First-principles data

With DFT-PBEsol, we obtain for MgZn2-type KPb2 a logarithmic average phonon frequency ω_log of 5.6 meV, a clean-limit London penetration depth of 59 nm, a clean-limit coherence length of 584 nm, a relative spread of the superconducting gap Δk across the Fermi surface of 32 % and a λep⟨(ħω)²⟩ of 27 meV². With DFT-HSE06, we obtain for Na2 O3 Sn2 (space group I2_13) a calculated bandgap energy of 0.7 eV. With DFT-r2SCAN, we obtain for Cd2 Hg2 Na11 (space group C222) a volume of 31 Å^3/atom. Calculations on B4 C1 Sc1 Ti2 (space group R-3m) with DFT-r2SCAN yield an enthalpy of formation of -1.0 eV per atom. With DFT-r2SCAN, we obtain for F1 Mo1 Na1 O3 (space group P2_1/m) a net spin moment of 0.0 μB per atom. With r2SCAN+rVV10, we obtain for Ac2SnTe4Se3 (space group P21/m) (wavelength: 633, thickness: 10) a smallest eigenvalue of the plasma frequency tensor of 0.05 eV, an intermediate-to-maximum principal plasma frequency ratio of 0.99, a reflectivity at 633 nm of 45 %, a −ε′/ε″ (633 nm) of 0.00, a CIE 1976 lightness (L*) of 67 and a red–green coordinate a* of 5. With DFT-r2SCAN, we obtain for Mg1 Rh1 Sb1 (space group F-43m) a line resistivity at 8 nm linewidth and 300 K (square cross-section, r2SCAN) of 24.8 micro-ohm cm. Calculations on Be1 Br3 Cs1 (space group P6_3/mmc) with DFT-HSE06 yield a calculated bandgap energy of 5.2 eV. Calculations on PbS2 (lead disulfide) (space group I4/mcm) with r2SCAN+rVV10 yield an enthalpy of formation of -0.4 eV per atom. Experiment gives Sc2Se3 (Sc2S3 type, orthorhombic, Fddd) a density of 4.55 g/cm³ (298 K). Calculations on Sc2Se3 (scandium sesquiselenide) (space group R-3) with DFT-PBEsol yield a mass density of 4.57 g/cc. With DFT-PBEsol, we obtain for LuGa2 (space group P6/mmm) a net spin moment of 0.0 μB per atom. Calculations on MgBe2Cl6 (space group C2) with r2SCAN+rVV10 yield a static εr of 5. With DFT-r2SCAN, we obtain for Cs2 I6 Sc1 Tl1 (space group Fm-3m) a me* of 5.23 mₑ. Calculations on Rb2Hg2PdCl8 (space group C2/m) with r2SCAN+rVV10 yield an enthalpy of formation of -1.3 eV per atom. With DFT-PBEsol, we obtain for CaMg3B4 (space group P-6m2) a net spin moment of 0.0 μB per atom. With DFT-HSE06, we obtain for Cu1 P4 Si2 Tl1 (space group I-4) a calculated lowest direct bandgap of 1.59 eV, a mass density of 4.69 g/cc and a formation energy ΔEcp relative to the most competing phases of 42 meV atom⁻¹. With DFT-PBEsol, we obtain for H6 Rh1 Th1 (space group R-3m) a net spin moment of 0.0 μB per atom. With r2SCAN, for the best-conducting or the mean polarisation, we obtain for Ba1 Cd1 Sb2 (space group I4/mmm) a lowest plasmon energy (best-conducting or mean polarization) of 1.58 eV. Calculations on Cu1 Sb3 Zr2 (space group P-4m2) with DFT-r2SCAN yield an intrinsic resistivity at 300 K of 41 micro-ohm cm. Calculations on Nb2 O7 Te1 (space group P2_1/c) with r2SCAN+D4 yield a net spin moment of 0.0 μB per atom. Calculations on NaPo (space group P4/mmm) with r2SCAN+rVV10 yield a net spin moment of 0.0 μB per atom. Calculations on Ac2 B2 La4 N7 (space group C2/m) with r2SCAN+rVV10 yield a degree of current spin polarization (negative when minority-spin dominated) of 0.0 %, a root mean square Fermi velocity of 4.10 10⁵ m/s, a smallest principal value of the plasma frequency tensor of 0.50 eV, a resistivity–MFP product of 105.3 10⁻¹⁶ Ω m², a ρ0λ along the optimal transport axis of 42.8 10⁻¹⁶ Ω m² and a resistivity × electron MFP, worst axis of 675.7 10⁻¹⁶ Ω m². Calculations on SrAcAlO4 (space group I4mm) with an optimally tuned hybrid with spin-orbit coupling yield a calculated bandgap energy of 5.5 eV. With DFT-r2SCAN, we obtain for Al4 Au4 Na1 (space group I422) a calculated bandgap energy of 0.0 eV.